Relaxed structures from a DFT study of the gas-phase oxidative addition Rh(C2H4)Cp + H2S → RhH(C2H4)Cp(SH)

They can include metastable forms and fragments. Learned potentials proposed many of the starting structures.

A free molecule (7 C, 11 H, 1 Rh and 1 S atoms, singlet), relaxed in ωB97X-D3(BJ):
20
pbc="F F F"
Rh -0.134 -0.234 -0.298
C -1.563 -1.474 0.725
H -2.068 -2.133 0.016
H -2.216 -0.836 1.329
C -0.277 -1.802 1.166
H 0.097 -1.403 2.113
H 0.214 -2.707 0.799
C -0.411 1.962 -0.287
H -1.362 2.427 -0.541
C 0.009 1.571 1.013
H -0.561 1.7 1.933
C 1.344 1.035 0.914
H 1.948 0.666 1.742
C 1.718 1.052 -0.444
H 2.645 0.66 -0.861
C 0.623 1.589 -1.208
H 0.62 1.754 -2.284
H -1.344 -0.428 -1.213
S 0.607 -1.908 -1.72
H 0.113 -1.49 -2.895

The reactants' complex (7 C, 11 H, 1 Rh and 1 S atoms, singlet), relaxed in ωB97X-D3(BJ):
20
pbc="F F F"
Rh 0.129 -0.193 -0.117
C -1.678 -0.806 -0.937
H -2.531 -0.491 -0.325
H -1.716 -1.865 -1.221
C -1.043 0.138 -1.799
H -1.413 1.168 -1.84
H -0.595 -0.199 -2.742
C 1.096 -0.07 1.932
H 1.591 -0.902 2.434
C -0.262 0.286 2.054
H -1.015 -0.223 2.653
C -0.486 1.415 1.186
H -1.432 1.944 1.066
C 0.782 1.83 0.642
H 0.952 2.687 -0.009
C 1.743 0.886 1.056
H 2.801 0.888 0.795
S 1.283 -1.884 -1.114
H 0.464 -2.943 -1.272
H 1.329 -1.664 -2.443
